Computed values

[r²SCAN] tellurium diffusion in the Rh lattice (remark: this method missed its lab check): sum of migration energy and any defect formation energy = 3.14 eV